Calculated properties

Sr2Ge in Fm-3m
functional: DFT (r2SCAN)
average Bader volume per Sr atom: 24.7 Å^3
average Bader volume per Ge atom: 62.3 Å^3

RhNi2Cu3O6 in C2/m, monoclinic
functional: r2SCAN+U
average Bader volume per Cu atom: 14.2 Å^3
average Bader volume per Ni atom: 8.2 Å^3
average Bader volume per Rh atom: 10.7 Å^3
average Bader volume per O atom: 10.5 Å^3